Simulation summary

wurtzite ZnO (space group P63mc), F on O's site next to N on O's site, charge +1, spin 1/2, about Cs symmetry, nucleus: Zn with 3 O at 1.95 to 1.97 Å and 1 N at 2.03 Å, 2.03 Å from the atom with the most spin, mean of 2 alike by HSE06 -> quadrupole coupling eQVzz/h of ⁶⁷Zn 14.1 MHz, field-gradient asymmetry η 0.71, net spin on the atom (in its Voronoi cell) 0.053 electrons, net s spin on the atom (in its PAW sphere) 0.001 electrons, net p spin on the atom (in its PAW sphere) 0.023 electrons, net d spin on the atom (in its PAW sphere) 0.032 electrons